- Ba2Ga3Sn intermetallic [Pmm2, No. 25], neutral Sn_Ga defect (next to 2 Ga and 1 Sn), 24 atoms/cell: r2SCAN meta-GGA density of states within about 0.4 eV of the Fermi energy 0.398 states/eV per atom
- L12 TiPd3, Sb_Ti defect, 1 of 8 replaced: r2SCAN meta-GGA substitution energy 1.22 eV
- TiMo3Ge8 (titanium molybdenum germanide) [Pm, No. 6]: GGA-PBEsol volume 15.7 Å³/atom
- cadmium sulfide (11-20) surface [R3m, No. 160], 6.2 Å thick film: r²SCAN+D3(BJ)-ATM E_vac − E_CBM 3.90 eV [experimental value: CdS (P63mc): electron affinity 4.5 eV (approximate value)]
- LaFeCoB2 (lanthanum iron cobalt boride) [I-4m2, No. 119], (1 0 0) face, 7.3 Å thick film: HSE06 hybrid DFT density of states within about 0.2 eV of the Fermi energy 0.293 states/eV per atom
- Ca2ScAl2Se6 (calcium scandium aluminum selenide) [C2, No. 5]: r2SCAN meta-GGA crystallographic density Dx 4.151 g/cm^3, mean nearest-neighbor separation 2.658 angstrom, lattice parameter along the a axis 6.733 angstrom, lattice constant b 11.69 angstrom, unit cell dimension c 7.020 angstrom, conventional-cell β 109.0 deg
- Sr2Ni3 intermetallic [Immm, No. 71]: GGA-PBEsol volume 19.5 Å³/atom
- Ag2HgSiS3Te (0 1 0) surface [Cm, No. 8], 11.9 Å thick film: GGA-PBEsol specific surface energy 0.28 J m-2
- Pd2Cu2Sn intermetallic [C2/m, No. 12], (1 1 0) face, 10.1 Å thick film: GGA-PBEsol specific surface energy 1.62 J m-2
- Rb2VMnF6 (rubidium vanadium manganese fluoride) [Fm-3m, No. 225]: GGA-PBEsol theoretical largest energy gap near the Fermi level 1.165 eV, theoretical ε(lowest unoccupied) − ε(highest occupied) 1.165 eV
- GdCuO2 (gadolinium copper oxide) [R-3m, No. 166]: GGA-PBEsol directional harmonic mean hole mass ⟨1/mh*⟩⁻¹ 1.240 m_e, Hill-averaged shear modulus GH 31.59 GPa, Hill-averaged Young's modulus 87.29 GPa, stiffness matrix element C11 179.0 GPa, stiffness matrix element C12 69.77 GPa, stiffness matrix element C13 93.38 GPa
- K2Fe2AlGaH12 [C2, No. 5]: DFT-LDA theoretical E_gap 1.07 eV
- In2Al4P5Sb [P3m1], neutral In interstitial, 36-atom cell, from the pure elements: HSE06 hybrid DFT (remark: doubtful: it includes the strain energy of another functional's geometry) formation energy E_f 3.90 eV
- calcium fluoride (3 1 1) surface [Fm-3m, No. 225], 4.9 Å thick film: HSEsol theoretical minimum direct energy gap 7.098 eV [experimental value: bulk CaF2 (fluorite, Fm-3m): smallest direct gap 11.7 eV (single crystal, Γ15-Γ1 interband transition, above exciton peak, reflection spectra)]
- SrPd2As4 [I4/mmm]: r2SCAN meta-GGA bulk modulus K 77 GPa
- WPd12 intermetallic [Im-3, No. 204], (0 0 1) face, 3.7 Å thick film: r²SCAN+SOC density of states within about 0.2 eV of the Fermi energy 1.091 states/eV per atom
- Mg3Zn8Al intermetallic [Cm, No. 8], neutral Al_Zn defect (site 2 of 4), 36 atoms/cell: r²SCAN+D3(BJ) density of states within about 0.4 eV of the Fermi energy 0.266 states/eV per atom
- Hf4Sb2AsP [P-3m1, No. 164], neutral As_i defect, 32 atoms/cell: GGA-PBEsol density of states within about 0.4 eV of the Fermi energy 0.332 states/eV per atom
- Ti3Te2 [I4/mmm], sheet, 2 layers: vdW-DF2 theoretical E_gap 0.00 eV
- PbSnPo2 (11-20) surface [R-3m, No. 166], 4.6 Å thick film: GGA-PBEsol specific surface energy 0.24 J m-2
- Y3Zr2N4 (yttrium zirconium nitride) [P-3m1, No. 164], neutral Vac_Y defect (6-fold site), pure-element reservoirs, 36-atom supercell: HSE06 hybrid DFT (remark: doubtful: it includes the strain energy of another functional's geometry) formation energy E_f 4.37 eV
- Ti4Co7Ge6 (titanium cobalt germanide) [Im-3m, No. 229], Al_Ge defect, 1 of 12 replaced: r2SCAN meta-GGA substitution energy -0.07 eV
- Zr3TiTa6Si8 (zirconium titanium tantalum silicide) [P1, No. 1]: MACE-MPA-0 (machine-learned potential) bulk modulus K 192 GPa
- Ir2In5, (001) film, about 11 Å thick, with Ga for the outermost In: GGA-PBEsol density of states within about 0.2 eV of the Fermi energy 0.409 states/eV per atom
- CaLaAuZn [F-43m], Ni substituting for Au, 1 in 8: GGA-PBEsol density of states within about 0.4 eV of the Fermi energy 0.682 states/eV per atom
- Zr4AlN3 (zirconium aluminum nitride) [P6_3/mmc, No. 194], O_N defect (site 1 of 2), 1 of 18 replaced: HSE06 hybrid DFT substitution energy -1.24 eV
- L21 MnRu2Sb: SCAN magnetic moment 1.01 μ_B/atom
- Hf4TiSSe9 [Cm], sheet, 1 layer: DFT-LDA E_vac − E_CBM 5.55 eV
- calcium metasilicate-walstromite, Cu_Ca defect (site 3 of 3), 1 of 6 replaced: r2SCAN meta-GGA (remark: doubtful: the result may have an error that comes from the set-up or the analysis) average of the 6 shortest interatomic distances from the doping site 2.257 angstrom
- YAgPb2S4 (yttrium silver lead sulfide) [P2/m, No. 10]: GGA-PBEsol volume 23.0 Å³/atom
- HfZr3S4Se4 [P3, No. 143], As_S defect (next to 1 Hf and 2 Zr), 1 of 12 replaced: GGA-PBEsol (remark: doubtful: it includes the strain energy of another functional's geometry) substitution energy 2.45 eV
- Mg6Ir2Ag intermetallic [P-3m1, No. 164], (10-10) face, 7.9 Å thick film: r²SCAN+rVV10 work function Φ 3.91 eV